[DFT-HSE06] GaP, (O_P–Si_Ga) defect complex, charge +1, spin 1/2, about Cs symmetry, nucleus: P with 4 Ga at 2.33 to 2.38 Å, 2.33 Å from the atom with the most spin, mean of 2 alike (remark: this charge is never the stable one; the isotropic part lacks core polarization): isotropic ³¹P hyperfine coupling constant = 32.6 MHz, anisotropic part of the ³¹P hyperfine tensor, (A∥ − a_iso)/2 = 9.34 MHz